DFT results

[DFT-r2SCAN] protoamphibole Mg7Si8O22F2: bulk over shear modulus = 1.71, longitudinal sound speed = 7.53 km/s, transverse sound speed = 4.32 km/s, mean sound speed = 4.79 km/s, Debye temperature = 635 K, minimum lattice thermal conductivity = 1.8 W/(m K)